| Crystal | Space group | Functional | Calculated E_gap [eV] |
|---|---|---|---|
| CoZnCr4O8 | F-43m | DFT (LDA) | 0.0 |
| ZrCo4Al8 | I4/mmm | MS2 | 0.0 |
| antiperovskite Ca3SnO | Pm-3m | DFT (LDA) | 0.0 |
| Li4SrP2 | R-3m | DFT-PBEsol | 0.9 |